DFT results

Sc$_{3}$Ni$_{2}$In$_{4}$ (P$\bar{6}$, No. 174), Pb$_{\mathrm{In}}$ center (11-fold site), substituted fraction x = 1/12 by r²SCAN -> substitution energy 0.34 eV
ZrSn$_{2}$S$_{3}$Se$_{3}$ (P3m1, No. 156), P$_{\mathrm{S}}$ center (site 3 of 3), substituted fraction x = 1/12 by rVV10 (remark: doubtful: the cell isn't fully relaxed) -> substitution energy 1.82 eV
MgZn$_{6}$S$_{3}$Te$_{4}$ (Cm, No. 8), I$_{\mathrm{Te}}$ center (site 3 of 4), substituted fraction x = 1/12 by LDA (remark: doubtful: it includes the strain energy of another functional's geometry) -> substitution energy 0.63 eV
wurtz-stannite Ag$_{2}$CdSiS$_{4}$, As$_{\mathrm{S}}$ center (site 1 of 3), substituted fraction x = 1/16 by HSE (remark: doubtful: it includes the strain energy of another functional's geometry) -> substitution energy 1.80 eV
CaYNi$_{2}$As$_{2}$ (P6$_{3}$/mmc, No. 194), Mn$_{\mathrm{Ni}}$ center, substituted fraction x = 1/12 by GGA-PBEsol -> substitution energy 1.36 eV
Ti$_{2}$TaMn (P4/mmm, No. 123), Zr$_{\mathrm{Ti}}$ center, substituted fraction x = 1/16 by r²SCAN -> substitution energy 0.63 eV
In$_{3}$S$_{4}$ (I4$_{1}$/amd, No. 141), Ga$_{\mathrm{In}}$ center (6-fold site), substituted fraction x = 1/12 by rev-vdW-DF2 (remark: doubtful: it includes the strain energy of another functional's geometry) -> substitution energy 0.03 eV
CoNi$_{7}$Ge$_{4}$ (Pm, No. 6), Ag$_{\mathrm{Ni}}$ center (site 2 of 7), substituted fraction x = 1/14 by AM05 (remark: doubtful: it includes the strain energy of another functional's geometry) -> substitution energy 1.69 eV
Hf$_{3}$Zr$_{4}$N$_{7}$ (R3, No. 146), O$_{\mathrm{N}}$ center (site 2 of 3), substituted fraction x = 1/14 by MACE-MPA-0 (machine-learned potential) -> substitution energy -1.42 eV
CdI2-type SiS2 (P-3m1), V substituting for Si, 1 in 9 by optPBE-vdW -> substitution energy -0.45 eV
La$_{3}$RhAl$_{3}$Sn$_{2}$ (P31m, No. 157), Ge$_{\mathrm{Sn}}$ center, substituted fraction x = 1/6 by r²SCAN -> substitution energy -0.19 eV
AgAlO$_{2}$ (Pna2$_{1}$, No. 33), Na$_{\mathrm{Ag}}$ center, substituted fraction x = 1/8 by SOGGA (remark: doubtful: it includes the strain energy of another functional's geometry) -> substitution energy -2.88 eV
Ge2SiC (Pm), Ga substituting for Si (next to 3 C), 1 in 6 by SG4 (remark: doubtful: it includes the strain energy of another functional's geometry) -> substitution energy -0.06 eV
W3MoGeSi7 (Imm2), Nb substituting for W (next to 1 Ge and 9 Si), 1 in 9 by vdW-DF3-opt2 (remark: doubtful: it includes the strain energy of another functional's geometry) -> substitution energy -0.52 eV
211 MAX phase V$_{2}$AlC, Cl$_{\mathrm{C}}$ center, substituted fraction x = 1/8 by TM (remark: doubtful: it includes the strain energy of another functional's geometry) -> substitution energy 3.71 eV
Y8Sb3Te4 (C2/m), S substituting for Te (site 3 of 3), 1 in 8 by HSE -> substitution energy -1.12 eV
hexagonal Ti$_{3}$Sn, Pb$_{\mathrm{Sn}}$ center, substituted fraction x = 1/6 by AM05 (remark: doubtful: it includes the strain energy of another functional's geometry) -> substitution energy 1.01 eV
Ga$_{2}$Al$_{2}$BAs$_{5}$ (R3m, No. 160), Sn$_{\mathrm{Al}}$ center (site 2 of 2), substituted fraction x = 1/8 by LDA (remark: doubtful: it includes the strain energy of another functional's geometry) -> substitution energy 1.81 eV
Y5Te (P4/mmm), Br substituting for Te, 1 in 4 by r2SCAN+D3(BJ)-ATM -> substitution energy 0.73 eV
Zr$_{3}$S$_{4}$Se$_{2}$ (P$\bar{3}$m1, No. 164), P$_{\mathrm{Se}}$ center, substituted fraction x = 1/14 by PET-OMAD-S+D3(BJ) (machine-learned potential) -> substitution energy 2.01 eV
Mg$_{3}$BN$_{3}$ (P6$_{3}$/mmc, No. 194), Ru$_{\mathrm{Mg}}$ center (4-fold site), substituted fraction x = 1/18 by r2SCAN+rVV10 (remark: doubtful: the run may have ended in a false, metastable or unconverged electronic or spin state) -> substitution energy 5.53 eV
c-BP, Br$_{\mathrm{P}}$ center, substituted fraction x = 1/27 by r²SCAN -> substitution energy 5.58 eV
HfCuSn (P6$_{3}$mc, No. 186), Zr$_{\mathrm{Hf}}$ center, substituted fraction x = 1/12 by GGA-PBEsol -> substitution energy -0.38 eV
ScZrGa4 (F-43m), Ti substituting for Zr, 1 in 4 by GGA-PBEsol -> substitution energy 0.69 eV